Computed values

AlIn3P4 (#215) by DFT-r2SCAN => directionally averaged hole effective mass (harmonic mean) 0.259 m_0
beta-bismuth monoiodide (#12) by PBE+D3(BJ) => directionally averaged hole effective mass (harmonic mean) 0.506 m_0
K3LiZn2S4 (Imm2), at 5 GPa by GLLB-SC (remark: doubtful) => directionally averaged hole effective mass (harmonic mean) 0.842 m_0
WMoSe4 (#187) by TASK => directionally averaged hole effective mass (harmonic mean) 0.807 m_0
GaB5N3P3 (#187), pressure: 1.5 GPa by rev-vdW-DF2 => directionally averaged hole effective mass (harmonic mean) 0.195 m_0
Ge2N2O (Cc), +0.5% uniaxial strain along [010] by DFT-PBEsol => directionally averaged hole effective mass (harmonic mean) 1.815 m_0
AlBN2 (#160) by DFT-PBEsol (remark: doubtful) => directionally averaged hole effective mass (harmonic mean) 0.700 m_0
Ge5Si (Imm2), +1.5% biaxial strain in the (001) plane, other dimensions held by mBJ => directionally averaged hole effective mass (harmonic mean) 0.122 m_0
CdMnS2 (#8), [100] axis strained by +2.4%, remaining dimensions unchanged by DFT-PBE (remark: doubtful) => directionally averaged hole effective mass (harmonic mean) 0.865 m_0
K6Si2O7 (P21/c), +2.4% uniaxial strain along [010] by DFT-r2SCAN (remark: doubtful) => directionally averaged hole effective mass (harmonic mean) 8.297 m_0
Ag2In2GeS6 (Cc) by r2SCAN+rVV10 => directionally averaged hole effective mass (harmonic mean) 1.001 m_0
CaSrTi2O6 (#123), pressure: 6 GPa by DFT-PBEsol (remark: doubtful) => directionally averaged hole effective mass (harmonic mean) 1.083 m_0
Zr4S5Se3, sheet, biaxial in-plane strain ε = +3.2% by RPBE => directionally averaged hole effective mass (harmonic mean) 0.214 m_0
Al2Sc2InGa2N7 (#44) by DFT-r2SCAN => directionally averaged hole effective mass (harmonic mean) 0.521 m_0
GeSc2Se2Te2 (#119), biaxial ε∥ = +2%, (001) plane by DFT-PBEsol => directionally averaged hole effective mass (harmonic mean) 0.294 m_0, E(ε) − E(0) 8.482 meV atom⁻¹, avg. in-plane stress (+ = tension) 2.757 GPa
tungsten triselenide (WSe3) (#130) by RPBE => directionally averaged hole effective mass (harmonic mean) 1.617 m_0